DFT results

We ran r²SCAN on cubic Y12MgCo6 in Im-3 and found that its nearest-neighbour spacing d(Co–Co) is 2.17 Å, its Y–Co nearest-neighbor distance is 2.72 Å and its Y–Mg nearest-neighbor distance is 3.53 Å. We ran r²SCAN on Na2YAcF8 in I-4m2 and found that its Y–F nearest-neighbor distance is 2.29 Å, its Na–F nearest-neighbor distance is 2.46 Å and its Ac–F nearest-neighbor distance is 2.48 Å. When La2RhPd4Sb3 in P-4m2 is calculated with r²SCAN, the Pd–Sb nearest-neighbor distance is 2.57 Å, the Rh–Pd nearest-neighbor distance is 2.70 Å and the La–Pd nearest-neighbor distance is 3.28 Å. We ran r²SCAN on monoclinic Sc6PdIn3 in P2_1/m and found that its Sc–Pd nearest-neighbor distance is 2.59 Å, its Sc–In nearest-neighbor distance is 2.94 Å and its nearest-neighbour spacing d(Sc–Sc) is 3.12 Å. We ran r2SCAN+U on monoclinic Bi5FeTi3O15 in Cm and found that its Ti–O nearest-neighbor distance is 1.74 Å, its Fe–O nearest-neighbor distance is 1.91 Å and its Bi–O nearest-neighbor distance is 2.16 Å. We ran r²SCAN on W3Pt2N in P4132 and found that its W–N nearest-neighbor distance is 2.16 Å and its nearest-neighbour spacing d(Pt–Pt) is 2.61 Å. When tetragonal PdPt6Zn in P4/mmm is calculated with r²SCAN, the nearest-neighbour spacing d(Pt–Pt) is 2.73 Å, the Pt–Zn nearest-neighbor distance is 2.73 Å and the Pd–Pt nearest-neighbor distance is 2.77 Å. When MnIr8 in I4/mmm is calculated with r²SCAN, the nearest-neighbour spacing d(Ir–Ir) is 2.69 Å and the Mn–Ir nearest-neighbor distance is 2.70 Å. When orthorhombic Na5BiSe4 in Immm is calculated with r2SCAN+rVV10, the Na–Se nearest-neighbor distance is 2.78 Å and the Bi–Se nearest-neighbor distance is 2.99 Å. We ran r2SCAN+rVV10 on orthorhombic Cs2Zn3GeP4 in C222 and found that its Ge–P nearest-neighbor distance is 2.38 Å, its Zn–P nearest-neighbor distance is 2.45 Å and its Cs–P nearest-neighbor distance is 3.60 Å. We ran r2SCAN+rVV10 on C17H18O3 in Cc and found that its H–O nearest-neighbor distance is 0.98 Å, its C–H nearest-neighbor distance is 1.08 Å, its nearest-neighbour spacing d(C–C) is 1.39 Å and its C–O nearest-neighbor distance is 1.42 Å. When orthorhombic LaPt5Si3 in Cmcm is calculated with r²SCAN, the Pt–Si nearest-neighbor distance is 2.27 Å and the La–Pt nearest-neighbor distance is 3.36 Å. We ran r²SCAN on Sc3Mg4Al in Immm and found that its Sc–Al nearest-neighbor distance is 2.89 Å and its nearest-neighbour spacing d(Mg–Mg) is 3.03 Å. We ran r²SCAN on Gd3BiSn4O14 in R-3m and found that its Sn–O nearest-neighbor distance is 2.06 Å, its Gd–O nearest-neighbor distance is 2.26 Å and its Bi–O nearest-neighbor distance is 2.32 Å. We ran r2SCAN+U on triclinic CsCoF4 in P-1 and found that its Co–F nearest-neighbor distance is 1.80 Å and its Cs–F nearest-neighbor distance is 3.04 Å. When tetragonal La2Pd4Al3Sn in P-4m2 is calculated with r²SCAN, the Pd–Al nearest-neighbor distance is 2.49 Å, the Pd–Sn nearest-neighbor distance is 2.66 Å and the La–Pd nearest-neighbor distance is 3.34 Å. When orthorhombic MnPd4Al in Cmmm is calculated with r²SCAN, the Mn–Pd nearest-neighbor distance is 2.60 Å and the Pd–Al nearest-neighbor distance is 2.60 Å. When orthorhombic K5AgO2Cl2 in Cmmm is calculated with r2SCAN+rVV10, the Ag–O nearest-neighbor distance is 2.01 Å, the K–O nearest-neighbor distance is 2.49 Å and the K–Cl nearest-neighbor distance is 3.29 Å. We ran r²SCAN on afwillite (Ca3Si2O6(OH)2·2H2O) and found that its H–O nearest-neighbor distance is 0.98 Å, its Si–O nearest-neighbor distance is 1.61 Å and its Ca–O nearest-neighbor distance is 2.31 Å. When orthorhombic Cs3VCl6·4H2O in Immm is calculated with r2SCAN+U, the O–H nearest-neighbor distance is 0.99 Å, the V–O nearest-neighbor distance is 1.99 Å, the H–Cl nearest-neighbor distance is 2.06 Å, the V–Cl nearest-neighbor distance is 2.38 Å and the Cs–Cl nearest-neighbor distance is 3.46 Å. We ran r²SCAN on monoclinic Na3Sc2NpS6 in C2/m and found that its Sc–S nearest-neighbor distance is 2.61 Å, its Np–S nearest-neighbor distance is 2.78 Å and its Na–S nearest-neighbor distance is 2.80 Å. We ran r²SCAN on Pd2Au2Sn in Imma and found that its Pd–Sn nearest-neighbor distance is 2.80 Å, its nearest-neighbour spacing d(Au–Au) is 2.83 Å and its Pd–Au nearest-neighbor distance is 2.83 Å. When rhombohedral KPrSeS in R3m is calculated with r2SCAN+rVV10, the Pr–S nearest-neighbor distance is 2.89 Å, the Pr–Se nearest-neighbor distance is 2.99 Å and the K–S nearest-neighbor distance is 3.24 Å. When U3Ga5 in Cmcm is calculated with r²SCAN, the nearest-neighbour spacing d(Ga–Ga) is 2.65 Å and the U–Ga nearest-neighbor distance is 2.98 Å. When tetragonal Y2Zn5Ga3 in P-4m2 is calculated with r²SCAN, the Zn–Ga nearest-neighbor distance is 2.39 Å, the nearest-neighbour spacing d(Zn–Zn) is 2.48 Å, the nearest-neighbour spacing d(Ga–Ga) is 2.56 Å and the Y–Ga nearest-neighbor distance is 3.13 Å. When orthorhombic Ca3InAl in Cmcm is calculated with r²SCAN, the Ca–Al nearest-neighbor distance is 3.24 Å and the Ca–In nearest-neighbor distance is 3.24 Å. When Pt2ZrAl in P63/mmc is calculated with r²SCAN, the Pt–Al nearest-neighbor distance is 2.58 Å and the Pt–Zr nearest-neighbor distance is 2.84 Å. When tetragonal Y2CuAl7 in P4mm is calculated with r²SCAN, the Cu–Al nearest-neighbor distance is 2.33 Å, the nearest-neighbour spacing d(Al–Al) is 2.48 Å and the Y–Al nearest-neighbor distance is 3.11 Å. We ran r²SCAN on YCuZnAl2 in I4mm and found that its Cu–Zn nearest-neighbor distance is 2.37 Å, its Cu–Al nearest-neighbor distance is 2.45 Å and its Y–Zn nearest-neighbor distance is 3.08 Å. When tetragonal VMn3Co4 in I4/mmm is calculated with r²SCAN, the Mn–Co nearest-neighbor distance is 2.47 Å and the V–Co nearest-neighbor distance is 2.47 Å. We ran r²SCAN on trigonal TiTaP2 in P-3m1 and found that its Ti–P nearest-neighbor distance is 2.50 Å and its Ta–P nearest-neighbor distance is 2.53 Å. We ran r²SCAN on monoclinic CsRb2YF6 in C2/m and found that its Y–F nearest-neighbor distance is 2.17 Å, its Rb–F nearest-neighbor distance is 2.78 Å and its Cs–F nearest-neighbor distance is 2.89 Å.